Simulation summary

formula & symmetry & theory & result \\
\hline
Cs4Mg2Cd2AsP3 & Fmm2 & HSE06 & mean distance from As to its 4 nearest neighbours 2.766 Å \\
In4AsPSb2 & Cm & r2SCAN & mean distance from As to its 4 nearest neighbours 2.660 Å; mean distance from P to its 4 nearest neighbours 2.603 Å \\